MACE-MPA-0 (machine-learned potential) run on Cu₄InGa₃O₈ (space group C2/m, No. 12) finished: bulk modulus B = 127 GPa
PBEsol run on Ba₂SnTiO₆ (space group P4/mmm, No. 123) finished: calculated minimum direct band gap = 2.064 eV